DFT results

| formula | space group | theory | result |
|---|---|---|---|
| rhombohedral K3Y3TeS8 | R-3m | HSE | theoretical minimum direct band gap 2.64 eV; theoretical energy gap including spin-orbit interaction 2.41 eV; theoretical minimum vertical band gap in the presence of SOC 2.56 eV |
| orthorhombic Rb2ReO2F4 | Cmc2_1 | HSE | theoretical minimum direct band gap 2.37 eV |